{"compound": "FeRhAl₂", "space_group": "P4/mmm, #123", "method": "r2SCAN meta-GGA", "Al quadrupolar coupling magnitude [MHz]": 2.12, "highest-frequency Al NQR line [MHz]": 0.637}
{"compound": "CaNi", "space_group": "Pnma, #62", "method": "r2SCAN meta-GGA", "Ni quadrupolar coupling magnitude [MHz]": 9.83, "highest-frequency Ni NQR line [MHz]": 4.92}